Calculated properties

WC run on KTiS2 [R-3m] finished: net magnetic moment μ = 0.24 μ_B/atom
PET-OMat-S (machine-learned potential) run on epsilon-cobalt monosilicide, under uniaxial strain of -1% in the [001] direction finished: E_strain = 0.975 meV atom⁻¹, applied uniaxial stress (σ > 0 for tension) = -2.931 GPa